Calculated properties

loss of one H atom from adsorbed (CH3)3CNH2 to the Ru(0001) surface, leaving CH3C(CH2)(CH3)NH2* and H*, at a CH2CHCHCH2 precoverage of 2.0 per nm², 1.02 nm² cell / harmonic transition-state theory on optB88-vdW//rev-vdW-DF2 (remark: the same calculation in rev-vdW-DF2 missed its lab check on clean surfaces' barriers; any barrier to entering the layer is left out; may be too fast, as any rise to the separated fragments isn't counted) / log₁₀ of the reaction probability per gas-surface collision at 300 °C, without blocking by the layer -1.4
beta-Ga2O3 (space group C2/m, monoclinic), Be atom occupying a Ga lattice site, charge 0, at a 4-fold site of Ga, Cs symmetry, atom: the defect's Be, with 4 O as neighbours / r2SCAN / largest principal self-force constant with all other atoms frozen 15.7 eV/Å² / on-site force constant along the intermediate principal axis (all other atoms fixed) 13.1 eV/Å² / lowest eigenvalue of the single-atom Hessian (all other atoms frozen) 4.47 eV/Å²
gaseous InPhCl2, name: dichloro(phenyl)indium / G0W0@ωB97X-D3(BJ)//ωB97X-D3(BJ) / vertical ionization energy from occupied level 1 (counted from the HOMO, degenerate levels as one) 9.8 eV
F_i in a-HfO2/a-SiO2 between TiN(001) electrodes (+1.7 O/nm²), 2.0 Å from the electrode's outer plane at interface 2 (with the amorphous SiO2), 8.6×10¹³ per cm² / LAK (remark: one site in one model) / number of electrons donated to the metal gate by the defect, Bader partitioning -0.54 / Bader charge on F -0.67 e
surface obtained by adding 13.5 F atoms per nm² to pristine Si(100) with tilted dimers in p(2×2) order, one impact of a neutral 25 eV Cl atom, incident along the normal, aimed at a point 0.1 Å from the highest Si atom, on a line that passes 1.30 Å from F 0.8 Å above the top and 1.50 Å from F 0.6 Å above the top, slab at 0 K, at the moment of the greatest force on the projectile / r2SCAN (remark: not checked against measurements; one trajectory, not a mean) / potential energy relative to the slab at rest and the projectile at infinity 13.07 eV
a-GaZnO (Ga:Zn = 5:1), Ga atom (bonded to 4 O and 1 H; to 4 O without the defect; 1.79 Å from the defect) at an O vacancy holding one H (charge -1; as H on metal; the missing O was bonded to 2 Ga and 1 Zn; nearest metals Ga at 1.6 Å, Ga at 1.6 Å, Zn at 2.3 Å, Ga at 2.9 Å and Ga at 3.1 Å) / r2SCAN (remark: such values missed their lab check; a learned potential made the glass; metals trap two of the electrons) / ⁷¹Ga quadrupole coupling C_Q (eQV_zz/h) -17.5 MHz / quadrupolar asymmetry parameter ηQ 0.75
ZnF2(110) with one added ZnF2 unit, ligand transfer F* + SiCl4 → Cl* + SiFCl3, which hands Cl to the added Zn atom (originally bonded to 5 F), 1.65 nm² cell / r2SCAN+rVV10 (remark: not checked against measurements; the product has a lower form) / energy of reaction between the separated reactants and the separated products -0.51 eV / energy change on desorption of the gaseous product 0.87 eV
a-InZnO (In:Zn = 1:3), O atom (bonded to 4 Zn; 2.69 Å from the defect) at interstitial H (charge +1; as a hydroxyl; nearest metals Zn at 2.3 Å, Zn at 2.5 Å, Zn at 2.5 Å, Zn at 2.5 Å and In at 2.6 Å) / r2SCAN (remark: such values missed their lab check; a learned potential made the glass) / electric quadrupole coupling constant C_Q of the O-17 nucleus -2.29 MHz / quadrupolar asymmetry parameter ηQ 0.34